Computed values

C$_{10}$H$_{4}$Ba$_{2}$O$_{9}$ in No. 15 / r²SCAN+rVV10 / mean Bader charge (Ba): 1.70 e / mean Bader charge (H): 0.36 e / mean Bader charge (C): 0.69 e / mean Bader charge (O): -1.30 e
Ca4Rh7Sn6 in Im-3m, 119Sn Mössbauer spectrum / DFT-r2SCAN / isomer shift against CaSnO3 or SnO2 (Sn): 1.79 mm/s / quadrupole splitting (Sn): -0.37 mm/s / field gradient Vzz (Sn): 4.44 ×10²¹ V/m² / field gradient's asymmetry (Sn): 0.00
Zn$_{3}$Mn$_{3}$O$_{8}$ in No. 12 / r²SCAN+U shifted to the HSE06 gap / refractive index at long wavelengths: 2.29 / electronic permittivity: 5.26 / refractive index at 589 nm: 2.48 / birefringence at long wavelengths: 0.097 / birefringence at 589 nm: 0.084 / onset of direct absorption at 1 per μm: 1.89 eV
CoPt$_{2}$ in No. 71 / DFT-r2SCAN / unscreened plasma energy of free electrons: 6.09 eV / least unscreened plasma energy over polarisations: 5.10 eV / plasmonic quality −ε1/ε2 at 633 nm: 0.60 / sunlight absorbed by an opaque piece: 30 % / daylight through a 10 nm film: 17 % / width of hyperbolic range: 0.00 eV